With HSE, we obtain for Ir on Zr's site in amorphous ZrO2 (mean over sites) (remark: this method failed its lab check; a learned potential made the glass) a donor level (+/0) above Ev of 1.86 eV, a donor level (+/0) below Ec of 3.34 eV, an acceptor level (0/−) above Ev of 2.42 eV, an acceptor level (0/−) below Ec of 2.79 eV, a double acceptor level (−/2−) above Ev of 3.58 eV and a double acceptor level (−/2−) below Ec of 1.63 eV.
With r²SCAN, we obtain for C on O's site in amorphous ZnSnO3 (mean over sites) (remark: the same calculation in HSE06 failed its lab check; a learned potential made the glass) an acceptor level (0/−) above Ev of 2.09 eV, a double acceptor level (−/2−) above Ev of 1.72 eV, a transition level (2+/0) above Ev of 1.92 eV and a transition level (0/2−) above Ev of 1.91 eV.
Calculations on Cl substituting for O in a-Ga0.4O0.6 (averaged over sites) with r²SCAN (remark: the same calculation in HSE06 failed its lab check; a learned potential made the glass; only 2 of 6 sites gave a value) yield a donor level (+/0) above Ev of 3.11 eV and an acceptor level (0/−) above Ev of 2.51 eV.
With r²SCAN, we obtain for N on O's site in amorphous HfAl2O5 (mean over sites) (remark: the same calculation in HSE06 failed its lab check; a learned potential made the glass) a donor level (+/0) above Ev of 0.65 eV, an acceptor level (0/−) above Ev of 1.34 eV and a transition level (+/−) above Ev of 0.99 eV.
With HSE, we obtain for Hf substituting for La in a-La0.1818Si0.1818O0.6364 (averaged over sites) (remark: this method failed its lab check; a learned potential made the glass) a donor level (+/0) above Ev of 4.86 eV, a donor level (+/0) below Ec of 0.97 eV, an acceptor level (0/−) above Ev of 4.33 eV, an acceptor level (0/−) below Ec of 1.50 eV, a transition level (+/−) above Ev of 4.60 eV and a transition level (+/−) below Ec of 1.24 eV.
With HSE, we obtain for As substituting for W in a-W0.25O0.75 (averaged over sites) (remark: this method failed its lab check; a learned potential made the glass) an acceptor level (0/−) above Ev of 1.20 eV, an acceptor level (0/−) below Ec of 2.56 eV, a triple acceptor level (2−/3−) above Ev of 2.77 eV, a triple acceptor level (2−/3−) below Ec of 1.00 eV, a transition level (−/3−) above Ev of 3.19 eV and a transition level (−/3−) below Ec of 0.58 eV.
With r²SCAN, we obtain for the Mg interstitial in a-Hf0.3333O0.6667 (averaged over sites) (remark: the same calculation in HSE06 failed its lab check; a learned potential made the glass) a double donor level (2+/+) above Ev of 3.72 eV, a donor level (+/0) above Ev of 3.82 eV and a transition level (2+/0) above Ev of 3.77 eV.
Calculations on C substituting for O in a-Si0.3636N0.1818O0.4545 (averaged over sites) with HSE (remark: this method failed its lab check in oxides; a learned potential made the glass; HSE06 spreads holes too much in silica) yield a double donor level (2+/+) above Ev of 0.65 eV, a double donor level (2+/+) below Ec of 4.80 eV, a donor level (+/0) above Ev of 1.67 eV, a donor level (+/0) below Ec of 3.78 eV, an acceptor level (0/−) above Ev of 2.80 eV and an acceptor level (0/−) below Ec of 2.66 eV.
Calculations on Bi substituting for Ge in a-Ge0.3333O0.6667 (averaged over sites) with r²SCAN (remark: the same calculation in HSE06 failed its lab check; a learned potential made the glass) yield a donor level (+/0) above Ev of 1.15 eV, an acceptor level (0/−) above Ev of 1.70 eV, a double acceptor level (−/2−) above Ev of 5.17 eV and a transition level (+/−) above Ev of 1.42 eV.
With HSE, we obtain for the Fe interstitial in a-Ta0.2857O0.7143 (averaged over sites) (remark: this method failed its lab check; a learned potential made the glass; the carrier often lies away from the defect) a transition level (4+/3+) above Ev of 0.77 eV and a transition level (4+/3+) below Ec of 4.12 eV.
With HSE, we obtain for Y substituting for Zr in a-Zr0.1818Al0.1818O0.6364 (averaged over sites) (remark: this method failed its lab check; a learned potential made the glass; the carrier often lies away from the defect) an acceptor level (0/−) above Ev of 0.94 eV and an acceptor level (0/−) below Ec of 4.34 eV.
Calculations on Sb on Al's site in amorphous LaAlO3 (mean over sites) with HSE (remark: this method failed its lab check; a learned potential made the glass) yield a double donor level (2+/+) above Ev of 2.83 eV, a double donor level (2+/+) below Ec of 2.44 eV, a donor level (+/0) above Ev of 1.96 eV, a donor level (+/0) below Ec of 3.30 eV, an acceptor level (0/−) above Ev of 4.27 eV and an acceptor level (0/−) below Ec of 1.00 eV.
Calculations on W substituting for Si in a-Si0.4N0.4O0.2 (averaged over sites) with r²SCAN (remark: the same calculation in HSE06 failed its lab check in oxides; a learned potential made the glass) yield a double donor level (2+/+) above Ev of -0.02 eV, a donor level (+/0) above Ev of 1.28 eV and an acceptor level (0/−) above Ev of 2.43 eV.
With r²SCAN, we obtain for F on N's site in amorphous Si3N4 (mean over sites) (remark: the same calculation in HSE06 failed its lab check in oxides; a learned potential made the glass) a double donor level (2+/+) above Ev of 0.95 eV, a donor level (+/0) above Ev of -0.02 eV, an acceptor level (0/−) above Ev of 2.20 eV and a transition level (2+/0) above Ev of 0.47 eV.
With HSE, we obtain for the K interstitial in a-Hf0.1818Si0.1818N0.1818O0.4545 (averaged over sites) (remark: this method failed its lab check in oxides; a learned potential made the glass; the carrier often lies away from the defect) a donor level (+/0) above Ev of 3.61 eV and a donor level (+/0) below Ec of 0.77 eV.
With HSE, we obtain for the Ca interstitial in a-Ti0.3333O0.6667 (averaged over sites) (remark: this method failed its lab check; a learned potential made the glass; the carrier often lies away from the defect) a double donor level (2+/+) above Ev of 3.45 eV, a double donor level (2+/+) below Ec of 0.79 eV, a donor level (+/0) above Ev of 3.59 eV and a donor level (+/0) below Ec of 0.65 eV.
Calculations on the C interstitial in a-Al0.25Si0.125O0.625 (averaged over sites) with HSE (remark: this method failed its lab check; a learned potential made the glass; HSE06 spreads holes too much in silica) yield a double acceptor level (−/2−) above Ev of 4.47 eV, a double acceptor level (−/2−) below Ec of 1.27 eV, a transition level (2+/0) above Ev of 2.86 eV, a transition level (2+/0) below Ec of 2.88 eV, a transition level (0/2−) above Ev of 4.20 eV and a transition level (0/2−) below Ec of 1.54 eV.
Calculations on the O self-interstitial in a-Te0.3333O0.6667 (averaged over sites) with HSE (remark: this method failed its lab check; a learned potential made the glass; the carrier often lies away from the defect) yield a donor level (+/0) above Ev of 0.61 eV and a donor level (+/0) below Ec of 3.31 eV.
With HSE, we obtain for Pb substituting for Nb in a-Nb0.2857O0.7143 (averaged over sites) (remark: this method failed its lab check; a learned potential made the glass) an acceptor level (0/−) above Ev of 1.23 eV, an acceptor level (0/−) below Ec of 3.08 eV, a double acceptor level (−/2−) above Ev of 2.75 eV, a double acceptor level (−/2−) below Ec of 1.56 eV, a triple acceptor level (2−/3−) above Ev of 1.97 eV and a triple acceptor level (2−/3−) below Ec of 2.35 eV.
With HSE, we obtain for interstitial Au in amorphous InGaZnO4 (mean over sites) (remark: this method failed its lab check; a learned potential made the glass; often metastable) a donor level (+/0) above Ev of 3.39 eV, a donor level (+/0) below Ec of -0.69 eV, an acceptor level (0/−) above Ev of 2.33 eV, an acceptor level (0/−) below Ec of 0.37 eV, a transition level (+/−) above Ev of 2.92 eV and a transition level (+/−) below Ec of -0.23 eV.
Calculations on Ca substituting for La in a-La0.4O0.6 (averaged over sites) with HSE (remark: this method failed its lab check; a learned potential made the glass) yield an acceptor level (0/−) above Ev of 0.73 eV and an acceptor level (0/−) below Ec of 4.03 eV.
Calculations on interstitial Na in amorphous SiO2 (mean over sites) with r²SCAN (remark: the same calculation in HSE06 failed its lab check; a learned potential made the glass) yield a donor level (+/0) above Ev of 5.85 eV.
Calculations on As substituting for Ti in a-Sr0.2Ti0.2O0.6 (averaged over sites) with r²SCAN (remark: the same calculation in HSE06 failed its lab check; a learned potential made the glass) yield a donor level (+/0) above Ev of 2.91 eV, an acceptor level (0/−) above Ev of 1.46 eV and a transition level (+/−) above Ev of 2.19 eV.
Calculations on Ti substituting for Mg in a-Al0.2857Mg0.1429O0.5714 (averaged over sites) with HSE (remark: this method failed its lab check; a learned potential made the glass; often metastable; the carrier often lies away from the defect) yield an acceptor level (0/−) above Ev of 5.29 eV and an acceptor level (0/−) below Ec of -0.11 eV.